Calculated properties

PBEsol gives Pt₃NiGe₂Si₂ (space group Pm, no. 6) a smallest first-neighbour distance of silicon of 2.346 Å and a first-shell Si bond distance (max.) of 2.834 Å.

PET-OMat-S (machine-learned potential) gives SnSi4Ge5 (space group I-4) a lowest zone-centre optic mode frequency (negative when imaginary) of 92.50 cm^-1.

PBEsol gives Li2MnV3O8 (space group R3m) a largest on-site spin moment of 4.082 μB.

PBE gives epsilon-Ti2N (space group P42/mnm) (-1% biaxial strain in the (001) plane) a unit-cell parameter a of 4.905 Å, a cell parameter along the c axis of 3.050 Å, a D_calc of 4.966 g/cc, a ⟨d_NN⟩ of 2.057 Å, a smallest first-neighbour distance of titanium of 2.057 Å and a first-shell Ti bond distance (max.) of 2.078 Å. Measurements on unstrained Ti2N (P42/mnm) find a density of 4.91 g/cm³ (X-ray density). Measurements on unstrained Ti2N (rutile, P42/mnm) find a = 4.945, c = 3.034 Å.

HSEsol gives a free-standing 2D crystal of ordered W₀.₅Mo₀.₅S₂ (biaxial strain ε_∥ = +2.25%) a calculated minimum direct band gap of 2.116 eV.

rev-vdW-DF2 gives Ge4SSeTe2 (space group Pm) a volume of 25.4 Å³ per atom.

GLLB-SC predicts that HfTiSi₂O₈ (space group Pmmm, no. 47) (under biaxial strain of -3% in the (010) plane) has a directional harmonic mean hole mass ⟨1/m_h*⟩⁻¹ of 2.154 m0.

PBEsol gives HfSiGe₂ (space group P4̄m2, no. 115) a D_calc of 5.969 g/cc, a ⟨d_NN⟩ of 2.471 Å, a unit-cell parameter a of 3.955 Å, a cell parameter along the c axis of 6.257 Å and an average Hf-site bond length (4 nearest neighbors) of 2.635 Å.

HSE06 gives H₄FeMnO₄ (space group P2/m, no. 10) (remark: not the ground state) a calculated electronic band gap of 2.48 eV.

PBEsol predicts that ordered Hf₀.₂₅Zr₀.₇₅S₂ (space group Cmmm, no. 65) has a D_calc of 5.042 g/cc, a ⟨d_NN⟩ of 2.618 Å, a unit-cell parameter a of 8.072 Å, a length of lattice vector b of 12.46 Å, a cell parameter along the c axis of 4.641 Å and an average S-site bond length (4 nearest neighbors) of 2.677 Å.

PBEsol predicts that ordered Hf₀.₂₅Ti₀.₇₅Si₂ (space group C222, no. 21) (under biaxial strain of +2% in the (001) plane) has a first-shell Hf bond distance (max.) of 2.899 Å and a (001) out-of-plane strain of -0.706 %.

PBEsol predicts that SrCd3F8 (space group Pm-3m) (at 2 GPa) has a total (electronic + ionic) dielectric constant of 7.7.

PBE+rVV10L predicts that PdNi₃Ge₂Si₂ (space group Pm, no. 6) (under biaxial strain of +2.4% in the (100) plane, other dimensions fixed) (remark: doubtful) has a total energy per atom referenced to zero strain of 14.77 meV atom⁻¹.

PBEsol predicts that Ir₂NiCu₃ (space group P3̄m1, no. 164) has a density of states within about 0.2 eV of the Fermi energy of 1.041 states/eV per atom, a spin polarization around the Fermi energy of -18.51 % and a largest on-site spin moment of 0.596 μB.

PBE predicts that Mn₃Pd₄NiGe₂ (space group R3̄m, no. 166) has a unit-cell parameter a of 4.333 Å and a cell parameter along the c axis of 53.76 Å.

PET-OMat-S (machine-learned potential) gives CoRu₃GeSi₃ (space group Pm, no. 6) (remark: without LO-TO splitting) a highest Γ-point phonon frequency of 428 cm^-1.